Computed values

formula, space group, case, method, computed Eg [eV]
Cs3HF2, "Immm, no. 71", "(001) surface plane, 6.4-Å-thick slab", HSE06@PBE, 3.6
YBiTe3, "R3m, no. 160", "free-standing 2D crystal, 1-layer", GLLB-SC, 2.1